Computed values

r2SCAN run on Cu2ZnO4 (space group I4_1/amd) (remark: without LO-TO splitting) finished: ω_max(Γ) = 696 cm⁻¹